Calculated properties

With rVV10, we obtain for Cd6TeS5 (space group Cm) a lowest optical phonon at the zone centre (negative if imaginary) of 17.02 cm⁻¹. With GGA-PBEsol, we obtain for WCaO4 (space group I41/a) a lowest optical phonon at the zone centre (negative if imaginary) of 76.65 cm⁻¹, a mean electronic relative permittivity of 3.929, a long-wavelength refractive index (mean over directions) of 1.982 and a birefringence (extraordinary less ordinary index) of 0.021. In experiments on WCaO4 (I41/a), the electronic permittivity is 3.75 (scheelite, along c), the refractive index is 1.92 (tetragonal, anisotropic) and the size of the birefringence is 0.016 (scheelite, single crystal, at 589 nm).